DFT results

1. HF on (2×1) Si₀.₅Ge₀.₅(100) with the dimer dangling bonds saturated by hydrogen, one H per dimer atom, coverage 0.82 per nm², intact: HSE06-D3//r²SCAN+rVV10 (remark: not checked against measurements; one random arrangement of the alloy) adsorption energy (negative if bound) -0.19 eV
2. Mn substituting for Ni at the Σ5 (310)[001] symmetric tilt grain boundary in CsCl-type NiAl, substituting on the most compressed Ni site, one solute atom per 0.78 nm²: r2SCAN meta-GGA (remark: not checked against measurements) segregation energy from a substitutional site in bulk NiAl (negative if bound) 0.00 eV
3. amorphous In-Ga-Zn oxide (In:Ga:Zn = 1:1:2), O atom (neighbours Ga at 1.89 Å (which has 4 O), Zn at 1.97 Å (5 O), Zn at 2.06 Å (4 O), In at 2.63 Å (6 O); 2.02 Å from the defect) at an O vacancy (charge +2; the missing O was bonded to 2 In and 2 Zn; nearest metals Zn at 2.0 Å, In at 2.4 Å, In at 2.4 Å, Zn at 3.0 Å and Ga at 3.4 Å), 1 eV broadening, energy scale calibrated to ZnO's measured peak: r²SCAN with half a core hole (remark: such values missed their lab check; a learned potential made the glass; includes a lasting rearrangement of the glass) onset of the O K-edge absorption (where the cross-section reaches 0.25 Mb) 531.52 eV, centroid of the O K-edge absorption (over 528 to 548 eV) 538.48 eV, peak energy of the O K-edge absorption (the only peak) 535.5 eV
4. Cs adsorbed on free-standing single-layer 2H-WS₂: rev-vdW-DF2 (remark: a further charge may be stable) most stable charge with Fermi level in mid gap 1 e
5. Pb₃InZr₅ (P6₃/mcm, hexagonal): r2SCAN meta-GGA lattice constant a 8.908 Å, lattice constant c 6.012 Å
6. Mn at the Σ7 (321)[-111] symmetric tilt grain boundary in fcc Rh, substituting on the most compressed Rh site, one solute atom per 0.81 nm²: r2SCAN meta-GGA (remark: this method missed its lab check) segregation energy from a substitutional site in bulk Rh (negative if bound) 0.01 eV
7. isolated neutral Cr–Cu diatomic system, lowest electronic state found, spin-unrestricted: scalar-relativistic r²SCAN expectation value of S² (0.6 Å apart) 8.75, expectation value of S² (0.7 Å apart) 3.77, expectation value of S² (0.8 Å apart) 3.78, expectation value of S² (0.9 Å apart) 3.77, expectation value of S² (1 Å apart) 3.77, expectation value of S² (1.1 Å apart) 3.79
8. Au_2 cluster on a 1T-HfS₂ monolayer, lowest form found, unreacted with the surface: rev-vdW-DF2 (remark: the same calculation in r2SCAN+rVV10 missed its lab check; rests on an intact structure that is metastable against reacting with the surface) binding energy per atom against isolated adatoms (positive if bound) 0.68 eV, energy to detach one atom as an isolated adatom 1.35 eV
9. β-Si3N4(0001) with 6.0 NH2 and 6.0 NH per nm², surface N atom (bonded to 2 H and Si, and to Hf of the adsorbate; donating an H bond to N; level with the adsorbate-free surface's top heavy atom; one of 2 alike) beside the adsorbed product of the step Hf-N-H* + WF6 → Hf-N-WF5* + HF (earlier: HfCl4 binds at N-H and loses Cl as HCl, then NH3 replaces the grafted group's Cl with NH2, releasing HCl (three times)), coverage 0.67 per nm²: PBEsol ΔSCF on r²SCAN+rVV10 geometries (remark: its lab check passed, but had no case like this; the product may have lower forms) core-level N 1s binding energy (from the vacuum level of the adsorbate-free surface, calibrated to one measured line) 402.59 eV, core-level N 1s binding-energy shift (relative to the substrate's own line) 2.04 eV
10. a free-standing (111) film of 2 cation layers cut from polar orthorhombic (Pca21) HfO2, polar axis c, with 4 H2O taken up on each face and 1 × (H⁺ taken off on the positive face and H⁺ added on the negative face) per 45 Å² cell: r²SCAN+rVV10 (remark: not checked against measurements) mean bond length of O bound to 3 cations (at the polarization's negative face) 2.12 Å, mean Bader charge of O bound to 3 cations (at the polarization's negative face) -1.32 e, mean bond length of O bound to 4 cations (at the polarization's negative face) 2.15 Å, mean Bader charge of O bound to 4 cations (at the polarization's negative face) -1.33 e, mean bond length of OH bound to 1 cation (at the polarization's negative face) 2.16 Å, mean Bader charge of OH bound to 1 cation (at the polarization's negative face) -0.69 e
11. C dangling bond with three Si back bonds near the interface of SiO₂ on 4H-SiC{0001} polar faces, 0.8 Å into the 4H-SiC from interface 2, the C face, (000-1), of 4H-SiC against SiO2, total charge +1, reaction: among the atoms of C-H + H in a bond of the channel, a step that breaks C-H and Si-H and forms C-H and C-Si: HSE06 hybrid DFT (remark: one path at one site in one model; the reactants have a lower arrangement; this method missed its lab check) energy of the initial state relative to the neutral dangling bond alone, H2 in the gas and a hole at the valence edge of 4H-SiC -1.69 eV
12. (2×1) Si(100) with H on every dimer atom, one each, etch step (*Si)2SiF2 + H2O2(g) → (*Si)SiF2(OH) + *Si(OH) (H2O2 breaking the Si-Si back bond; once the site has reacted with 1 HF), 1.18 nm² cell: RPBE//r²SCAN+rVV10 (remark: not checked against measurements) reaction energy (from the separated reactants to the product) -3.62 eV, reaction energy (from the separated reactants to the product, at the best site found) -3.86 eV
13. fragmentation of an isolated V(NH₂)₃ molecule into V(NH₂)₂⁻ and NH₂ upon electron attachment: PBE0-D3(BJ)//ωB97X-D3(BJ) (remark: not checked against measurements; a ground state's spin is unsure) thermochemical threshold energy at 0 K 3.01 eV
14. CH₂ on EtCp-precovered Ru(0001) (1.9 EtCp/nm²), 1.59 nm² cell: rev-vdW-DF2 shortest bond from adsorbate C to surface Ru 2.06 Å, shortest bond from adsorbate H to surface Ru 1.81 Å, longest C-H bond length within the adsorbate 1.22 Å
15. the reaction MoCp(CO)2(NO)* → MoCp(CO)(NO)* + CO* on Mo(110) precovered with 11.4 H per nm², 1.75 nm² cell: rev-vdW-DF2 (remark: the barrier may be too high, as the path starts above the reactants' lowest state) Mo-C distance in the transition state (breaking bond) 2.40 Å, magnitude of the transition state's imaginary frequency (rigid slab) 142 cm-1, net Bader charge on the adsorbate in the transition state -2.56 e, zero-point correction to the forward barrier -0.02 eV
16. W (Im-3m), under a constant hydrostatic pressure of 8 GPa, in tension along [100], other stresses relaxed, stress and strain counted from the hydrostatic state: r2SCAN meta-GGA (remark: not checked against measurements) ideal tensile strength (first peak of the true stress) 34.6 GPa, engineering tensile strain at the peak stress 15 %
17. SiH₃F* dissociation to SiH₂F* + H* on the Ti₅Si₃(0001) surface exposing both Si and Ti: optB88-vdW//rev-vdW-DF2 (remark: the same calculation in rev-vdW-DF2 missed its lab check; the program warned about an electronic state; the saddle has no imaginary mode on a rigid slab; the barrier may be too low, as DFT didn't follow the whole path; it probably has a faster way to split; the saddle is mainly another motion than the bond's breaking) activation barrier from the adsorbed reactant 0.52 eV
18. amorphous InGaZnO₄ quenched at 3 K/ps, Zn atom (neighbours O at 1.85, 1.87 and 2.00 Å; nearest metal Ga at 3.04 Å; 2.22 Å from the defect) at an O vacancy (charge +2; the missing O was bonded to 1 In, 1 Ga and 2 Zn; nearest metals Zn at 2.2 Å, In at 2.5 Å, Ga at 2.7 Å, Zn at 3.0 Å and In at 3.5 Å): r²SCAN ΔSCF (remark: not checked against measurements; a learned potential made the glass; includes a lasting rearrangement of the glass; without the cell's charged background, about 0.2 eV higher per unit of positive charge) core-level Zn 2p binding-energy shift (relative to its element's mean in the defect-free film) 1.07 eV
19. 4H-SiC (P6₃mc, hexagonal), phosphorus-on-carbon substitution complexed with oxygen at an interstitial site (P_C–Oᵢ), 4H polytype, charge -1, Cs symmetry: r2SCAN meta-GGA (remark: the structure may be metastable in r2SCAN) bond length O-Si (the shortest at the defect) 1.645 Å, net spin moment 0 μB
20. alpha-quartz SiO₂, arsenic-on-silicon substitution complexed with a carbon-on-silicon substitution (As_Si–C_Si), charge 0, spin 1/2, about C1 symmetry, nucleus: O with 1 Si at 1.62 Å and 1 As at 1.73 Å, 1.73 Å from the atom with the most spin, the higher in isotropic coupling's size of 2 such: DD-PBE0 on HSE06 geometries (remark: this charge is never the stable one) isotropic ¹⁷O hyperfine coupling a -20.3 MHz, axial ¹⁷O hyperfine coupling b (A∥ = a + 2b) -8.24 MHz, quadrupole coupling eQVzz/h of ¹⁷O -8.18 MHz, net spin on the atom (in its Voronoi cell) 0.041 electrons
21. Hf₂Si₂O₅N₂ with an amorphous structure, reaction Si-O + HF → Si-F + H-O of one molecule with one Si-O bond, mean over 2 typical bonds: rev-vdW-DF2 on r²SCAN+rVV10 geometries (remark: barely checked against measurements; a learned potential made the glass; probably about 0.2 eV too low, to judge by coupled cluster on molecules; the search is unsure in glasses with a metal; many such bonds gave no path; the molecule may have easier ways to react; at some sites the attacked bond doesn't fully break; at some sites a higher saddle may lie on the way) transition-state energy (relative to the free gas and the empty glass) 0.69 eV
22. non-crystalline In–Ga–Zn oxide with [In]:[Ga]:[Zn] = 1:3:2, Ga atom (bonded to 4 O; to 5 O without the defect; 2.03 Å from the defect) at an O vacancy (charge +2; the missing O was bonded to 1 In, 1 Ga and 1 Zn; nearest metals Zn at 1.7 Å, Ga at 2.0 Å, In at 2.3 Å, Ga at 2.6 Å and Ga at 2.8 Å): r2SCAN meta-GGA (remark: such values missed their lab check; a learned potential made the glass) quadrupole coupling C_Q of ⁷¹Ga 20.7 MHz, field-gradient asymmetry η 0.62
23. amorphous Ga-Zn oxide (Ga:Zn = 1:2), O atom (bonded to 3 Zn; 3.23 Å from the defect) at an O vacancy (charge 0; the missing O was bonded to 1 Ga and 2 Zn; nearest metals Ga at 1.5 Å, Zn at 1.6 Å, Zn at 2.0 Å, Ga at 3.1 Å and Zn at 3.6 Å): r2SCAN meta-GGA (remark: not checked against measurements; a learned potential made the glass; with the core hole its sign may differ) initial-state O 1s binding-energy shift (relative to its element's mean in the defect-free film) -0.69 eV, initial-state O 1s binding-energy shift (relative to the same atom without the defect) -0.05 eV
24. C (P6₃/mmc, hexagonal), graphitic structure, in tension along [0001], other stresses relaxed: r²SCAN+rVV10 distance between the C-C neighbours that the load stretches most (at 12.5% tensile strain) 1.418 Å, distance between the C-C neighbours that the load stretches most (at 15% tensile strain) 1.418 Å, distance between the C-C neighbours that the load stretches most (at 17.5% tensile strain) 1.418 Å, distance between the C-C neighbours that the load stretches most (at 20% tensile strain) 1.418 Å, distance between the C-C neighbours that the load stretches most (at 22.5% tensile strain) 1.418 Å
25. rhombohedral YOF (R-3m, rhombohedral), titanium-on-yttrium substitution (Ti_Y): DD-RSH-CAM (remark: this method missed its lab check) highest stable charge 1 e, lowest stable charge -1 e
26. Heusler Au2ZrIn (Fm-3m), r2SCAN structure: r²SCAN + Boltzmann transport with a constant mean free path (remark: this method missed its lab check) apparent carrier density from the size of the mean Hall coefficient at 295 K 1.39 ×10²² cm⁻³, Hall mobility at 295 K per nm of mean free path 3.09 cm²/(V s)
27. the Σ11 (113)[1-10] symmetric tilt grain boundary in rock-salt TiN: r2SCAN meta-GGA (remark: not checked against measurements) work of separation 2.55 J/m²
28. SiCl₂I adsorbed on the Si-terminated CoSi₂(111) surface: r²SCAN+rVV10//rev-vdW-DF2 (remark: the same calculation in rev-vdW-DF2 missed its lab check) formation energy (against HCl(g), SiH4(g), HI(g) and H2(g)) -3.64 eV
29. Al(111) surface carrying 10.9 adsorbed sulfur atoms per nm², with no termination before adsorption, removal of one surface atom as Al(g), 0.83 nm² cell: RPBE//r²SCAN+rVV10 (remark: not checked against measurements; a rebuilt layer, which a real surface needn't reach; an upper bound) removal energy (at the easiest site found, with any ligands taken from the surface) 3.75 eV
30. a free-standing (111) film of 5 cation layers cut from polar orthorhombic (Pca21) ZrO2, polar axis c, at +3% biaxial strain, bare: PBEsol on r²SCAN+rVV10 geometries (remark: not checked against measurements) energy of the equally strained crystal that it was cut from relative to the bulk monoclinic (P21/c) phase without strain 118.1 meV per cation, vacuum level at the polarization's positive face minus that at its negative face -0.34 eV
31. reaction Al(C2H5)2(Cp)* → Al(C2H5)(Cp)* + C2H5* on Al/Co-terminated CoAl(110): harmonic transition-state theory on optB88-vdW//rev-vdW-DF2 (remark: the same calculation in rev-vdW-DF2 missed its lab check on barriers; the program warned about an electronic state) log10 of the forward rate constant in s⁻¹ (200 °C) 12.9, log10 of the forward rate constant in s⁻¹ (300 °C) 12.9, log10 of the forward rate constant in s⁻¹ (400 °C) 12.8, log10 of the backward rate constant in s⁻¹ (300 °C, per site at unit coverages) 9.6, log10 of the reaction probability per collision from the gas (300 °C) 0.0
32. gas-phase reaction [MgEt2]2 → 2 MgEt2: a collision-limit estimate on r²SCAN-D4//PBE0-D3(BJ) (remark: not checked against measurements) log10 of an upper bound on the high-pressure rate constant in s⁻¹ (200 °C) 5.4, log10 of an upper bound on the high-pressure rate constant in s⁻¹ (300 °C) 7.8, log10 of an upper bound on the high-pressure rate constant in s⁻¹ (400 °C) 9.5